DFT-PBE gives Zn4CdMgO6 (#10) (-0.8% biaxial strain in the (001) plane) a strain-induced change in total energy of 1.428 meV per atom and a ⟨σ_∥⟩ (tension positive) of -2.659 GPa.
MACE-MPA-0 (machine-learned potential) predicts that Zn2MgCd3O6 (#157) (+0.5% uniaxial strain along [11-20]) has a strain-induced change in total energy of 0.096 meV per atom and a uniaxial normal stress (compression negative) of 0.422 GPa.
Stillinger-Weber (force field) gives ordered Cd0.5Zn0.5S (#8) (+5.4% shear strain between [100] and [010]) a strain-induced change in total energy of 6.691 meV per atom and a shear stress τ of 1.808 GPa.
PET-MAD-S 1.6+D3(BJ) (machine-learned potential) predicts that Zn2CdMg2Te5 (#44) (+0.75% biaxial strain in the (010) plane) has a strain-induced change in total energy of 0.795 meV per atom and a ⟨σ_∥⟩ (tension positive) of 0.555 GPa.
PBE+D3(BJ) predicts that ordered HfS0.25Se1.75 (#8) (-2.4% biaxial strain in the (100) plane) has a strain-induced change in total energy of 13.99 meV per atom and a ⟨σ_∥⟩ (tension positive) of -3.635 GPa.
CHGNet 0.3.0 (machine-learned potential) gives HfMoN2 (P-6m2) (+1.5% biaxial strain in the (11-20) plane) a strain-induced change in total energy of 1.856 meV per atom and a ⟨σ_∥⟩ (tension positive) of 2.208 GPa.
GFN1-xTB (tight binding) gives Ga2AlP3 (Cc) (+2.25% uniaxial strain along [001]) a strain-induced change in total energy of 3.482 meV per atom and a uniaxial normal stress (compression negative) of 2.259 GPa.
EAM (force field) gives Ni3PdCo2Fe2 (#25) (+1% biaxial strain in the (001) plane) a strain-induced change in total energy of 0.876 meV per atom and a ⟨σ_∥⟩ (tension positive) of 1.110 GPa.
MEAM (force field) gives MnFe2 (Fmmm) (-4.5% biaxial strain in the (001) plane, other dimensions held) a strain-induced change in total energy of 68.12 meV per atom and a ⟨σ_∥⟩ (tension positive) of -23.02 GPa.
rigid-ion Morse (force field) gives SnTi2Ba3O9 (#65) (-1.2% uniaxial strain along [100]) a strain-induced change in total energy of 1.471 meV per atom and a uniaxial normal stress (compression negative) of -3.006 GPa.
DFT-PBE gives ordered Sn0.25Si0.75S2 (#5) (+5.4% shear strain between [010] and [001]) a strain-induced change in total energy of 5.005 meV per atom and a shear stress τ of 1.200 GPa.
DFT-PBE predicts that ordered Sc0.5Ga0.5N (#12) (+2% biaxial strain in the (001) plane) has a strain-induced change in total energy of 8.319 meV per atom and a ⟨σ_∥⟩ (tension positive) of 6.241 GPa.
MACE-MPA-0 (machine-learned potential) gives RuPdNi2Ge4 (Pm) (+1.5% biaxial strain in the (001) plane, other dimensions held) a strain-induced change in total energy of 5.799 meV per atom and a ⟨σ_∥⟩ (tension positive) of 4.005 GPa.
MACE-MPA-0 (machine-learned potential) predicts that a two-dimensional structure of HfSeTe (+1.5% biaxial strain in its plane) has a strain-induced change in total energy of 3.781 meV per atom and an average in-plane stress (tensile positive) of 0.895 N/m.
PET-OMat-S (machine-learned potential) gives Sn2LaKO6 (#38) (+1% biaxial strain in the (010) plane) a strain-induced change in total energy of 2.381 meV per atom and a ⟨σ_∥⟩ (tension positive) of 2.550 GPa.
DFT-PBE predicts that Ni3Pd3Rb4S8 (#5) (+2% biaxial strain in the (001) plane, other dimensions held) has a strain-induced change in total energy of 2.675 meV per atom and a ⟨σ_∥⟩ (tension positive) of 0.818 GPa.